First-principles data

Q: What does PET-OMat-S (machine-learned potential) give for InGa4N2As3 (#44)?
A: The lowest optical phonon at the zone centre (negative if imaginary) is 49.19 cm⁻¹.

Task: estimate the HSE12s result for Hf2TiN (#65).
Answer: lowest optical phonon at the zone centre (negative if imaginary) 107.1 cm⁻¹

Q: What does SevenNet-l3i5 (machine-learned potential) give for Y2MnPt4As3 (#115)?
A: The lowest optical phonon at the zone centre (negative if imaginary) is -47.58 cm⁻¹.

Task: estimate the SevenNet-l3i5 (machine-learned potential) result for Zr3MoCo2Cu2 (#99) (remark: doubtful: it relaxed to a cell whose proportions differ from the given one's by over 8%).
Answer: lowest optical phonon at the zone centre (negative if imaginary) 42.10 cm⁻¹

Task: estimate the MACE-MPA-0 (machine-learned potential) result for CsRbPtC2 (P3m1).
Answer: lowest optical phonon at the zone centre (negative if imaginary) 31.06 cm⁻¹

Q: What does DFT (r2SCAN) give for plutonium (#70) ((010) biaxial strain, ε = +1.2%) (remark: doubtful)?
A: The lowest optical phonon at the zone centre (negative if imaginary) is 116.7 cm⁻¹.

Task: estimate the PET-OMat-S (machine-learned potential) result for La3Si4Sn2 (#12).
Answer: lowest optical phonon at the zone centre (negative if imaginary) 51.48 cm⁻¹

Q: What does MACE-MPA-0 (machine-learned potential) give for RuFe2AlC (#123)?
A: The lowest optical phonon at the zone centre (negative if imaginary) is 48.00 cm⁻¹.

Task: estimate the HSEsol result for Y4AlS3 (I4/mmm).
Answer: lowest optical phonon at the zone centre (negative if imaginary) 103.8 cm⁻¹

Task: estimate the EAM (force field) result for Co4AgTi5 (#123) (remark: doubtful: it relaxed to a cell whose proportions differ from the given one's by over 8%).
Answer: lowest optical phonon at the zone centre (negative if imaginary) 63.60 cm⁻¹

Task: estimate the PET-OMAD-S (machine-learned potential) result for Ag6AlSn3 (#8).
Answer: lowest optical phonon at the zone centre (negative if imaginary) 43.59 cm⁻¹

Task: estimate the DFT (PBEsol) result for Mo7Ni (Im-3m).
Answer: lowest optical phonon at the zone centre (negative if imaginary) -65.47 cm⁻¹

Q: What does PET-OMat-S (machine-learned potential) give for Pd6In2SnSb (#187)?
A: The lowest optical phonon at the zone centre (negative if imaginary) is 34.21 cm⁻¹.

Q: What does DFT (PBEsol) give for Al2CuAgO4 (#187)?
A: The lowest optical phonon at the zone centre (negative if imaginary) is 62.55 cm⁻¹, the mean electronic relative permittivity is 5.831, the long-wavelength refractive index (mean over directions) is 2.415 and the birefringence (extraordinary less ordinary index) is -0.245.

Task: estimate the SevenNet-l3i5 (machine-learned potential) result for Sr4PbSe5 (#139).
Answer: lowest optical phonon at the zone centre (negative if imaginary) 27.75 cm⁻¹

Q: What does r²SCAN+D3(BJ) give for C16H10ZnN4O2 (P-1)?
A: The lowest optical phonon at the zone centre (negative if imaginary) is -107.4 cm⁻¹.